DFT results

crystal; symmetry; system; theory; remark; highest zone-center phonon frequency [cm⁻¹]
ordered Cs₀.₅Rb₀.₅KAuSb; Pm, #6; biaxial ε_∥ = -1.5%, (001) plane; r²SCAN; without LO-TO splitting; 176
ScHfRh₂; Fm3̄m, #225; -; PBEsol; without LO-TO splitting; 240
CdBeSSe; P3m1, #156; -; r2SCAN+D3(BJ); without LO-TO splitting; 629
Ca₂NiAuIn₄; Amm2, #38; -; PBEsol; without LO-TO splitting; 192
Al₂B₃P₄As; R3m, #160; -; LDA; without LO-TO splitting; 771
corundum vanadium sesquioxide; R3̄c, #167; biaxial ε_∥ = -1%, (101̄0) plane; r²SCAN; "doubtful; without LO-TO splitting"; 569
InHfF5; Imm2; on the lattice of InTiF5; PBEsol; without LO-TO splitting; 687
IrCu₃; Pmmm, #47; -; AM05; without LO-TO splitting; 242